| Crystal | Space group | Theory | Shear elastic modulus [GPa] | Young's modulus (Y) [GPa] |
|---|---|---|---|---|
| V4MgO5 | I4/m | r2SCAN+U | 103 | 260 |